DFT results

At the DFT (r2SCAN) level, a neutral vacant Pt site (VPt) (next to 5 Al, 3 Cu and 3 Pt) in Pt4Cu3Al3 intermetallic in P3m1 (periodic cell with 30 atoms) shows an average DOS within approximately ±0.4 eV of the Fermi level of 0.353 states/eV per atom.

According to DFT (r2SCAN), Mg6AgGa intermetallic in Fmmm has an average DOS within approximately ±0.4 eV of the Fermi level of 0.343 states/eV per atom.

At the optPBE-vdW level, a Ni-for-Co substitution (NiCo) in manganese cobalt boride Mn2CoB2 in Cmmm (on 1 of 6 sublattice sites) shows an average DOS within approximately ±0.4 eV of the Fermi level of 0.722 states/eV per atom, a spin polarization near E_F of -15.14 %, a net spin magnetic moment per cell of 32.81 μ_B and a largest atomic spin magnetic moment of 2.229 μ_B.

At the r2SCAN+D3(BJ) level, a neutral Ti self-interstitial (Ti_i) in titanium sulfide Ti2S3 in P-31c (periodic cell with 40 atoms) shows an average DOS within approximately ±0.4 eV of the Fermi level of 0.658 states/eV per atom.

According to DFT (LDA), a neutral Sc-on-Fe antisite in ScMnFe4 in F-43m (24-atom cell) has an average DOS within approximately ±0.4 eV of the Fermi level of 1.291 states/eV per atom, a spin polarization near E_F of 12.45 %, a net spin magnetic moment per cell of 35.18 μ_B and a largest atomic spin magnetic moment of 3.217 μ_B.

At the DFT (r2SCAN) level, LiBi in P4/mmm shows an average DOS within approximately ±0.4 eV of the Fermi level of 0.329 states/eV per atom.

At the MS-PBEl level, the barium scandium bismuth oxide Ba3ScBi2O9 in P-3m1 shows an average DOS within approximately ±0.4 eV of the Fermi level of 0.100 states/eV per atom.

At the DFT-PBEsol level, a Pt-for-Mn substitution (PtMn) in silver copper manganese selenide AgCu2MnSe4 in I-42m (on 1 of 4 sublattice sites) shows an average DOS within approximately ±0.4 eV of the Fermi level of 0.567 states/eV per atom, a spin polarization near E_F of 29.56 %, a net spin magnetic moment per cell of 7.199 μ_B and a largest atomic spin magnetic moment of 2.957 μ_B.

According to DFT (r2SCAN), MgZr6Sn intermetallic in P-6m2 has an average DOS within approximately ±0.4 eV of the Fermi level of 0.847 states/eV per atom, a G_H of 45.93 GPa, a VRH Young's modulus of 118.6 GPa, an elastic stiffness c11 of 154.0 GPa, an elastic stiffness c12 of 69.47 GPa and an elastic stiffness c13 of 56.38 GPa.

According to rev-vdW-DF2, a neutral Ca-on-Pt antisite (5-fold site) in Ca2Pt3CuAl4 in P-4m2 (30-atom cell) has an average DOS within approximately ±0.4 eV of the Fermi level of 0.479 states/eV per atom.

At the DFT-PBEsol level, a Sr-for-Ba substitution (SrBa) in barium gold antimonide Ba2AuSb in P4/mmm (doped with 25% strontium) shows an average DOS within approximately ±0.4 eV of the Fermi level of 0.384 states/eV per atom.

According to revTPSS, Y4SiPTe2 in P2/m has an average DOS within approximately ±0.4 eV of the Fermi level of 0.280 states/eV per atom.

According to DFT (r2SCAN), an Ag-for-Rh substitution (AgRh) in strontium rhodium aluminum silicide SrRhAl4Si2 in P4/mmm (doped with 25% silver) has an average DOS within approximately ±0.4 eV of the Fermi level of 0.228 states/eV per atom.

According to r2SCAN+D3(BJ), the hafnium zirconium tin selenide Hf2ZrSnSe8 in P2/m has an average DOS within approximately ±0.4 eV of the Fermi level of 0.145 states/eV per atom.

According to optB88-vdW, Sc9Ni3PtAu5 in Cm (far pair) has an average DOS within approximately ±0.4 eV of the Fermi level of 0.770 states/eV per atom.

According to r2SCAN+rVV10, the strontium chromium oxide Sr3Cr2O8 in R-3m has an average DOS within approximately ±0.4 eV of the Fermi level of 0.379 states/eV per atom and a spin polarization near E_F of 100 %.